r²SCAN predicts that CaZn3F8 (Pm-3m) (remark: doubtful: the cell and its end members may not have kept one structure) has a ΔH_mix relative to CaF2 (Fm-3m) and ZnF2 (Fm-3m) of 32.91 meV atom⁻¹.